Computed values

Calculations on monoclinic Hf5NbN6 [C2/m, no. 12] (biaxial ε_∥ = -1.5%, (001) plane) with PBE yield a density of electronic states g(E) within roughly 0.4 eV on either side of the Fermi level of 0.301 states/eV per atom, an E_strained − E_unstrained of 8.379 meV/atom and an avg. in-plane stress (+ = tension) of -7.779 GPa. With PET-OMat-S (machine-learned potential), we obtain for trigonal In2CS [P3m1, no. 156] a G_Hill of 33.30 GPa, an isotropic Young's modulus in the Voigt–Reuss–Hill (VRH) scheme of 84.79 GPa, an elastic stiffness coefficient c11 of 123.8 GPa, an elastic stiffness coefficient c12 of 46.48 GPa, an elastic stiffness coefficient c13 of 25.25 GPa and an elastic stiffness coefficient c33 of 120.9 GPa. Calculations on rhombohedral AgNbS3 [R3c, no. 161] with MACE-MPA-0 (machine-learned potential) yield an average volume per atom of 20.8 Å³ per atom. Calculations on orthorhombic Cu3NbS2Te2 [Cmm2, no. 35] with PET-OMat-S (machine-learned potential) yield a formation energy from the elements of -0.30 eV per atom.